Q: What does PBEsol+D3 give for Ag1 Al2 Au1 S4 (space group I-4, #82)?
A: The harmonic mean of the directional hole effective masses is 0.652 mₑ, the modulus of rigidity (Hill average) is 14.19 GPa, the Young's modulus (Voigt–Reuss–Hill average) is 40.34 GPa, the highest phonon frequency at q = 0 for the cell used in the calculation is 467.3 1/cm, the Poisson's ratio from the Hill-averaged bulk and shear moduli is 0.422 and the isotropic aggregate VP is 4.587 km s⁻¹.